r²SCAN predicts that C migration by the interstitial mechanism in BAs (F-43m) (zinc-blende, charge 0, unpaired electrons: 2) (remark: If the spin changes on the way, to 0 unpaired electrons, the barrier in r2SCAN could be as low as 0.84 eV; If the spin changes on the way, to 0 unpaired electrons, the barrier in HSE06 could be as low as 0.78 eV) has a 3D migration barrier of 1.03 eV.
HSE gives O vacancy in C14H13N5O5 (P-1) (site 2i at 0.38 0.73 0.93) a (+/0) level relative to the valence band maximum of 0.02 eV and a (+/0) level's depth below the conduction band minimum of 2.55 eV.
r²SCAN predicts that ZrSi2-type Ge₂Ti(001) (Ge2Ti termination above Ge2Ti) has an E_vac − EF of 4.39 eV.
r2SCAN+rVV10 with HSE06 band edges predicts that a hydrogen interstitial in stannite Ag₂CdS₄Sn has a (+/−) level relative to the valence band maximum of 1.17 eV and a (+/−) level's depth below the conduction band minimum of 0.14 eV.
r2SCAN+U+rVV10 gives the (101̄4) face of molysite (Cl₃Fe) (R3̄) (Cl termination above FeCl₂) a local magnetic moment of the topmost Fe atoms of 3.90 Bohr magnetons.
r²SCAN gives CuNiS₂(001) (Cmc2₁) (a half-occupied layer of S termination above S and Cu) an E_vac − EF of 5.80 eV.
r2SCAN+rVV10 with HSE06 band edges gives a samarium-site vacancy in Au₃Bi₄Sm₃ (I4̄3d) (in the growth regime where the defect forms most readily) a formation energy with the Fermi level at midgap of 1.68 eV.
PBE0 gives N on O's site next to Sr on Hf's site in monoclinic HfO2 (P21/c) (remark: N_O–Sr_Hf(0) has rearranged away from the named sites; the host may rearrange around N_O–Sr_Hf(0)) a (2+/0) level relative to the valence band maximum of 2.29 eV and a (0/−) level relative to the valence band maximum of 2.62 eV.